When the Te + W system (two neutral atoms in free space) (most stable electronic state found within the spin-unrestricted approach) is calculated with scalar-relativistic ωB97M-V (remark: unlike r2SCAN's), the twice the total spin projection (2S_z) at 0.45 Å is 2, the twice the total spin projection (2S_z) at 1.6 Å is 2, the twice the total spin projection (2S_z) at 1.8 Å is 2, the twice the total spin projection (2S_z) at 2 Å is 2 and the twice the total spin projection (2S_z) at 2.2 Å is 2. When the Sn + Ba system (two neutral atoms in free space) (most stable electronic state found within the spin-unrestricted approach) is calculated with scalar-relativistic r²SCAN, the twice the total spin projection (2S_z) at 1.5 Å is 0.00, the twice the total spin projection (2S_z) at 1.6 Å is 0.00, the twice the total spin projection (2S_z) at 1.8 Å is 0.00, the twice the total spin projection (2S_z) at 2 Å is 0.00, the twice the total spin projection (2S_z) at 2.2 Å is 0.00 and the twice the total spin projection (2S_z) at 2.4 Å is 0.00. When the Sr + Nb system (two neutral atoms in free space) (most stable electronic state found within the spin-unrestricted approach) is calculated with scalar-relativistic CCSD(T) (remark: unlike r2SCAN's), the twice the total spin projection (2S_z) at 1.8 Å is 1 and the twice the total spin projection (2S_z) at 2 Å is 1. We ran scalar-relativistic PBE0 on an isolated pair of neutral Xe and Pt atoms (lowest electronic state found, spin-unrestricted) (remark: unlike r2SCAN's) and found that its twice the total spin projection (2S_z) at 0.7 Å is 2. When the Sb + Au system (two neutral atoms in free space) (most stable electronic state found within the spin-unrestricted approach) is calculated with scalar-relativistic r²SCAN, the twice the total spin projection (2S_z) at 0.9 Å is 0.00, the twice the total spin projection (2S_z) at 1 Å is 0.00, the twice the total spin projection (2S_z) at 1.1 Å is 0.00, the twice the total spin projection (2S_z) at 1.2 Å is 2, the twice the total spin projection (2S_z) at 1.3 Å is 2 and the twice the total spin projection (2S_z) at 1.4 Å is 2. When the Ir + Pt system (two neutral atoms in free space) (most stable electronic state found within the spin-unrestricted approach) is calculated with scalar-relativistic r²SCAN, the twice the total spin projection (2S_z) at 1.1 Å is 3, the twice the total spin projection (2S_z) at 1.2 Å is 1, the twice the total spin projection (2S_z) at 1.3 Å is 1, the twice the total spin projection (2S_z) at 1.4 Å is 1, the twice the total spin projection (2S_z) at 1.5 Å is 1 and the twice the total spin projection (2S_z) at 1.6 Å is 3. When the Zn + Te system (two neutral atoms in free space) (most stable electronic state found within the spin-unrestricted approach) is calculated with scalar-relativistic r²SCAN, the twice the total spin projection (2S_z) at 1.5 Å is 0.00, the twice the total spin projection (2S_z) at 1.6 Å is 0.00, the twice the total spin projection (2S_z) at 1.8 Å is 0.00, the twice the total spin projection (2S_z) at 2 Å is 0.00, the twice the total spin projection (2S_z) at 2.2 Å is 0.00 and the twice the total spin projection (2S_z) at 2.4 Å is 0.00. When the K + Hg system (two neutral atoms in free space) (most stable electronic state found within the spin-unrestricted approach) is calculated with scalar-relativistic r²SCAN, the twice the total spin projection (2S_z) at 2.2 Å is 1, the twice the total spin projection (2S_z) at 2.4 Å is 1, the twice the total spin projection (2S_z) at 2.6 Å is 1, the twice the total spin projection (2S_z) at 2.8 Å is 1, the twice the total spin projection (2S_z) at 3 Å is 1 and the twice the total spin projection (2S_z) at 3.25 Å is 1. We ran scalar-relativistic r²SCAN on the Ga + Ir system (two neutral atoms in free space) (most stable electronic state found within the spin-unrestricted approach) and found that its twice the total spin projection (2S_z) at 0.8 Å is 0.00, its twice the total spin projection (2S_z) at 0.9 Å is 0.00, its twice the total spin projection (2S_z) at 1 Å is 0.00, its twice the total spin projection (2S_z) at 1.1 Å is 0.00, its twice the total spin projection (2S_z) at 1.2 Å is 0.00 and its twice the total spin projection (2S_z) at 1.3 Å is 0.00. We ran scalar-relativistic r²SCAN on an isolated pair of neutral Ti and Nb atoms (lowest electronic state found, spin-unrestricted) and found that its twice the total spin projection (2S_z) at 0.6 Å is 1, its twice the total spin projection (2S_z) at 0.7 Å is 1, its twice the total spin projection (2S_z) at 0.8 Å is 1, its twice the total spin projection (2S_z) at 0.9 Å is 1, its twice the total spin projection (2S_z) at 1 Å is 1 and its twice the total spin projection (2S_z) at 1.1 Å is 1. We ran scalar-relativistic r²SCAN on the Si + K system (two neutral atoms in free space) (most stable electronic state found within the spin-unrestricted approach) and found that its twice the total spin projection (2S_z) at 0.15 Å is 3, its twice the total spin projection (2S_z) at 0.2 Å is 1, its twice the total spin projection (2S_z) at 0.25 Å is 1, its twice the total spin projection (2S_z) at 0.3 Å is 1, its twice the total spin projection (2S_z) at 0.35 Å is 1 and its twice the total spin projection (2S_z) at 0.4 Å is 1. When the Be + Cr system (two neutral atoms in free space) (most stable electronic state found within the spin-unrestricted approach) is calculated with scalar-relativistic LDA (remark: unlike r2SCAN's), the twice the total spin projection (2S_z) at 0.45 Å is 2, the twice the total spin projection (2S_z) at 0.5 Å is 2, the twice the total spin projection (2S_z) at 0.6 Å is 2, the twice the total spin projection (2S_z) at 0.7 Å is 2, the twice the total spin projection (2S_z) at 0.8 Å is 2 and the twice the total spin projection (2S_z) at 0.9 Å is 2. When the Rh + Bi system (two neutral atoms in free space) (most stable electronic state found within the spin-unrestricted approach) is calculated with scalar-relativistic r²SCAN, the twice the total spin projection (2S_z) at 0.4 Å is 0.00, the twice the total spin projection (2S_z) at 0.45 Å is 0.00, the twice the total spin projection (2S_z) at 0.5 Å is 2, the twice the total spin projection (2S_z) at 0.7 Å is 2, the twice the total spin projection (2S_z) at 0.8 Å is 2 and the twice the total spin projection (2S_z) at 0.9 Å is 2. We ran scalar-relativistic r²SCAN on the Sc + Hg system (two neutral atoms in free space) (most stable electronic state found within the spin-unrestricted approach) and found that its twice the total spin projection (2S_z) at 1.3 Å is 3, its twice the total spin projection (2S_z) at 1.4 Å is 3, its twice the total spin projection (2S_z) at 1.5 Å is 3, its twice the total spin projection (2S_z) at 1.6 Å is 3, its twice the total spin projection (2S_z) at 1.8 Å is 3 and its twice the total spin projection (2S_z) at 2 Å is 3. When the Cr + Mo system (two neutral atoms in free space) (most stable electronic state found within the spin-unrestricted approach) is calculated with scalar-relativistic LDA (remark: unlike r2SCAN's), the twice the total spin projection (2S_z) at 0.4 Å is 0.00 and the twice the total spin projection (2S_z) at 0.5 Å is 2. When the Zn + Os system (two neutral atoms in free space) (most stable electronic state found within the spin-unrestricted approach) is calculated with scalar-relativistic CCSD(T) (remark: unlike r2SCAN's), the twice the total spin projection (2S_z) at 1.4 Å is 0.00.